Formula; Symmetry; System; Theory; Remark; Result
lead telluride (Pb8Te); I4/mmm, No. 139; (001) face, 7.5 Å thick film; DFT (LDA); doubtful; average DOS within approximately ±0.2 eV of the Fermi level 0.713 states/eV per atom
nickel hafnium silicide (Ni2HfSi); Pmma, No. 51; (001) face, 12.1 Å thick film; vdW-DF-cx; -; average DOS within approximately ±0.2 eV of the Fermi level 0.738 states/eV per atom
NbNi2Sn; -; (110) film, about 11 Å thick, with Al for the outermost Sn; BEEF-vdW; -; average DOS within approximately ±0.2 eV of the Fermi level 0.706 states/eV per atom
intermetallic LuAgSn (11-20) surface; P63mc, No. 186; 9.2 Å thick film; DFT (r2SCAN); -; average DOS within approximately ±0.2 eV of the Fermi level 0.183 states/eV per atom
Pt4Ni3Sn; I4/mmm; -; AM05; -; "average DOS within approximately ±0.2 eV of the Fermi level 1.275 states/eV per atom; spin polarisation in the vicinity of the Fermi level -53.50 %; largest local spin magnetic moment μ_spin 0.600 μB"
strontium copper germanide (SrCu3Ge2); C2/m, No. 12; (100) face, 14.2 Å thick film; DFT (r2SCAN); -; average DOS within approximately ±0.2 eV of the Fermi level 0.293 states/eV per atom
ordered Hf0.5Zr1.5Pd (110) surface; P4mm, No. 99; 9.3 Å thick film; r2SCAN+rVV10; -; average DOS within approximately ±0.2 eV of the Fermi level 0.845 states/eV per atom
intermetallic FeRh2Co (100) surface; I-4m2, No. 119; 3.6 Å thick film; DFT (r2SCAN); -; "average DOS within approximately ±0.2 eV of the Fermi level 0.914 states/eV per atom; spin polarisation in the vicinity of the Fermi level -48.49 %; largest local spin magnetic moment μ_spin 3.310 μB"